DFT results

a-InGaZnO4 at a low density of 4.75 g/cm³, Ga atom (neighbours O at 1.81, 1.82, 1.84 and 1.90 Å; nearest metal Ga at 3.08 Å), no defects, quench #8
functional: DFT-r2SCAN
remark: not checked against measurements; a learned potential made the glass
initial-state Ga 1s binding-energy shift (relative to its element's mean in the defect-free film): -0.42 eV